Crystal	Symmetry	System	Functional	Remark	Result	measured
tantalum titanium carbide Ta3TiC4	No. 221	neutral antisite titanium on the tantalum sublattice, 32-atom supercell	PBE	doubtful	mean density of states in a window of roughly ±0.4 eV centred on E_F 0.318 states/eV per atom	-
Ti2SiGe	No. 47	indium substitutional on silicon, 1 out of 8	r²SCAN	-	mean density of states in a window of roughly ±0.4 eV centred on E_F 0.582 states/eV per atom	-
lithium zinc germanide Li2ZnGe	No. 216	copper substitutional on zinc, 1 out of 8	PBEsol	-	unit-cell edge length a 6.069 Å; average distance from the dopant site to its 8 nearest neighbors 2.570 Å; ΔV_atom/V_atom -1.328 %	-
nickel tin antimonide NiSnSb2	No. 160	(11-20)-oriented surface, 6.3 Å thick	LDA	-	vacuum work function 4.69 eV	-
indium gallium aluminum oxide In2GaAlO6	No. 187	neutral interstitial gallium, 30-site supercell, all Δμ = 0 relative to the elemental phases	PET-OMat-S (machine-learned potential)	-	formation energy E_f 3.97 eV	-
platinum nickel silicide Pt3NiSi4	No. 11	(010)-oriented surface, 7.1 Å thick	r²SCAN	-	average nearest-neighbor distance 2.305 Å; film thickness (nucleus to nucleus) 5.407 Å; minimum nearest-neighbour distance 2.182 Å	-
rock-salt KCl	Fm-3m	S substituting for Cl, 1 in 16	r²SCAN	-	calculated largest E_g near the Fermi energy 4.438 eV; calculated gap between the highest occupied and lowest unoccupied levels 0.000 eV	undoped KCl (Fm-3m): band gap 8.7 eV (single crystal, direct)
thallium magnesium chloride TlMgCl3	No. 194	-	PBEsol	-	electron effective mass 0.41 m_0	-
HfVN2	P-6m2	(11-20) surface, 5.9 Å film	MACE-MPA-0 (machine-learned potential)	-	E_surf 1.82 J/m2	-
BiSbI6	No. 149	-	r²SCAN+D3(BJ)	-	harmonic average of the effective mass of holes over crystal directions 1.128 m_0	-
Sn2SiGe7	Cm	-	GFN1-xTB (tight binding)	-	mixing energy relative to SnGe4 and SnSi4 in the C2/m structure -25.76 meV atom⁻¹	-
vanadium tantalum carbide VTaC2	No. 166	(10-10)-oriented surface, 4.4 Å thick	LDA	doubtful: it includes the strain energy of another functional's geometry	E_surf 4.30 J/m2	-